scalar-relativistic ωB97M-V predicts that the Sn + Te system (two neutral atoms in free space) (lowest electronic state found, classical scattering by the repulsive part of the potential, by centre-of-mass energy) (remark: not checked against measurements) has a transport cross section at 100 eV of 5.64 Å², a transport cross section at 300 eV of 3.68 Å², a transport cross section at 1000 eV of 2.10 Å² and a transport cross section at 3000 eV of 1.13 Å².
rev-vdW-DF2 predicts that the loss of one H atom from adsorbed CH2CHCCH2 to the Ir(111) surface, leaving CH2CCHCH* and H* (remark: this method missed its lab check) has a forward barrier Ea,fwd, referenced to the adsorbed reactant of 0.64 eV.
r2SCAN meta-GGA gives hexagonal ZnO (P63mc) with S substituting for 6.25% of the O atoms (2.6×10²¹ cm⁻³) (periodic array of neutral dopants, at the undoped r2SCAN lattice, site symmetry 3m) (remark: not checked against measurements) an average bond length around S of 2.199 Å, a smallest interatomic separation between S and its nearest neighbors (NN) of 2.188 Å, a longest S nearest-neighbor bond length of 2.232 Å, a S displacement from the substitutional site of 0.08 Å and a mean nearest-neighbour distance at the substitution site in the pristine host of 1.973 Å.
DFT-LDA gives anatase TiO2 with 2 Gd for Ti and 1 O vacancy in 8 formula units (lowest arrangement found, stress-free, space group P1, the ideal anatase cell's axes a ≤ b) (remark: not checked against measurements; the anatase cell is probably only metastable; the anatase cell is partly reconstructed; an anion lies between two sites, so this means little; includes local shifts around the defects) a site-averaged Ti polar displacement δa of 0.074 Å, an average b-axis polar displacement of titanium atoms of 0.086 Å, an average polar displacement of Ti along c of 0.048 Å and an ionic dipole moment per unit volume from formal charges of 17.8 μC/cm2.
r2SCAN+rVV10//rev-vdW-DF2 gives the reaction AlH3* + ScI3* → AlH3I* + ScI2* on Al/Sc-terminated Al3Sc(111) (remark: the same calculation in rev-vdW-DF2 missed its lab check; the barrier may be too low, as DFT didn't follow the whole path) an E_act vs. separately adsorbed reactants of 1.46 eV.
rev-vdW-DF2 predicts that the step in which adsorbed AlCl2 and adsorbed CuCl react to give adsorbed AlCl3 and adsorbed Cu on Al-terminated θ-CuAl2(001) has a length of the breaking Cu-Cl bond in the transition state of 2.57 Å, an Al-Cl bond length in the transition state (forming bond) of 2.50 Å, a TS imaginary mode frequency with a frozen slab (absolute value) of 31 1/cm, a Bader charge on the adsorbate in the transition state (net) of -1.88 e and a ZPE correction to Ea,fwd of -0.01 eV.
rev-vdW-DF2//r2SCAN+rVV10 predicts that (1-ethyl-1,4-cyclohexadiene)(ethylbenzene)ruthenium adsorbed on a full inhibitor layer of trimethoxy(propyl)silane (bound by Si(nPr)(OMe)3 → SiC5H13O2* + CH3O*; 1.7 per nm²) on bare TiN(100) (1.78 nm² cell) (remark: not checked against measurements; its electronic state is in doubt) has an energy of molecular adsorption, with negative values meaning bound of -0.60 eV.
r2SCAN+rVV10//rev-vdW-DF2 gives solid Cu(hfac)2 (molecular crystal, space group P-1, 1 formula unit per primitive cell) (remark: the same calculation in rev-vdW-DF2 missed its lab check on differences between like compounds; melting and decomposition are ignored; a very soft mode may overstate the entropy and pressure) a log10 VP (Pa, 0 °C) of -7.4, a log10 VP (Pa, 25 °C) of -5.2, a log10 VP (Pa, 50 °C) of -3.3, a log10 VP (Pa, 100 °C) of -0.4 and a sublimation temperature at 1 Torr vapor pressure of 429 K.
r2SCAN on HSE06 geometries gives a C dopant on an O site (CO) in sapphire (aluminum(III) oxide) (charge 0, spin 1, about C2 symmetry, nucleus: O with 4 Al at 1.85 to 2.06 Å, 2.6 Å from the atom with the most spin, mean of 2 alike) (remark: in a test radical the isotropic part was over 25% off the all-electron value) an isotropic ¹⁷O hyperfine constant A_iso of -16.3 MHz and an anisotropic ¹⁷O hyperfine coupling constant b (A∥ = a + 2b) of -4.99 MHz.
optB88-vdW//rev-vdW-DF2 predicts that CHC* on Mo(111) (1.2 nm² cell) has an E_f per adsorbate at 10.0 nm⁻² (average, referenced to CH4(g) and H2(g)) of 2.37 eV.
DFT-LDA gives Si-doped polar orthorhombic ZrO2 (Pca2₁) with Si on 6.25% of cation sites (clamped to the polar phase's (001) plane at -1% biaxial strain, in its own lowest orientation, one quasi-random Zr30Si2O64 cell) (remark: not checked against measurements) a total energy relative to the ferroelectric orthorhombic (Pca2_1) film of 0.0 meV per formula unit.
LAK on r2SCAN geometries predicts that an In atom (neighbours O at 2.04, 2.05, 2.05 and 2.09 Å; nearest metal Zn at 3.24 Å; 4.51 Å from the defect) at an O vacancy (charge +1; the missing O was bonded to 1 In, 1 Ga and 2 Zn; nearest metals Ga at 1.7 Å, Zn at 2.3 Å, In at 2.4 Å, Zn at 2.5 Å and Zn at 3.3 Å) in amorphous phase of In-Ga-Zn-O with 4:1:1 cation stoichiometry (remark: not checked against measurements; a learned potential made the glass; it may ionize in a larger cell; the isotropic part lacks core polarization; this form is never the stable one in HSE06) has a ¹¹⁵In hyperfine tensor average (Axx + Ayy + Azz)/3 of 41.6 MHz, a ¹¹⁵In HFCC (smallest-magnitude principal component) of 40.1 MHz, a ¹¹⁵In HFCC (intermediate-magnitude principal component) of 40.3 MHz and a largest-magnitude eigenvalue of the In-115 hyperfine matrix of 44.4 MHz.